Calculated properties

With rev-vdW-DF2, we obtain for the reaction Ru(cymene)(tmm)* → Ru(cyclo[C(CH(CH3)2)CHCHC(CH2)CHCH])(tmm)* + H* on Ru(0001) precovered with 3.8 NH per nm² (1.59 nm² cell, cymene: p-cymene, tmm: trimethylenemethane) a C-H distance in the transition state (breaking bond) of 1.42 Å, a magnitude of the transition state's imaginary frequency (rigid slab) of 840 cm-1, a net Bader charge on the adsorbate in the transition state of -0.26 e and a zero-point correction to the forward barrier of -0.12 eV.

With rev-vdW-DF2, we obtain for the elementary step cyclo[CCCH2CH2CCCH2CH2]* → cyclo[CCCH2CH2CCCH2CH]* + H* on the Ir(100) surface a C-H distance in the transition state (breaking bond) of 1.55 Å, a magnitude of the transition state's imaginary frequency (rigid slab) of 836 cm-1, a net Bader charge on the adsorbate in the transition state of -0.61 e and a zero-point correction to the forward barrier of -0.18 eV.

With rev-vdW-DF2, we obtain for the reaction Rh(cod)(Cp)* → Rh(cyclo[CH2CH2CHCHCH2CHCHCH])(Cp)* + H* on Rh(211) precovered with 7.9 O per nm² (1.78 nm² cell, cod: 1,5-cyclooctadiene) (remark: the barrier may be too high, as the path starts above the reactants' lowest state; the layer rearranges into a higher form than its reference, and a lower one may exist) a C-H distance in the transition state (breaking bond) of 1.48 Å, a magnitude of the transition state's imaginary frequency (rigid slab) of 529 cm-1, a net Bader charge on the adsorbate in the transition state of 0.37 e and a zero-point correction to the forward barrier of -0.09 eV.

Calculations on CH2CHNH2* → CHCHNH2* + H* on the Ni/Si-terminated NiSi(010) surface (lattice parameters b < a < c) with rev-vdW-DF2 yield a C-H distance in the transition state (breaking bond) of 1.79 Å, a magnitude of the transition state's imaginary frequency (rigid slab) of 683 cm-1, a net Bader charge on the adsorbate in the transition state of -1.39 e and a zero-point correction to the forward barrier of -0.19 eV.